Simulation summary

A surface W atom (bonded to H and 10 W; level with the adsorbate-free surface's top heavy atom; one of 2 alike) beside the adsorbed product of the step C5H5* → C5H4* + H* (earlier: Cp is adsorbed alone) on adsorbate-free W(110) (surface coverage 0.88 nm⁻²) was studied in r2SCAN+rVV10 (remark: the product may have lower forms), where its bond length W-H equals 1.90 Å, its shortest bond length W-W equals 2.67 Å and its longest bond length W-W equals 3.19 Å.